Within RPBE on r²SCAN geometries, one impact of a neutral 25 eV Ar atom on (100)-oriented Si0.5Ge0.5 (2×1 surface reconstruction, termination of 1 Cl/dimer atom) (incident along the normal, on a line that passes 1.58 Å from Cl 1.9 Å above the top and 1.82 Å from Si 2.5 Å below the top, slab at 0 K, at the moment of the greatest force on the projectile) (remark: not checked against measurements; one trajectory, not a mean) is found to have a potential energy (relative to the slab at rest and the projectile far away) of 6.45 eV.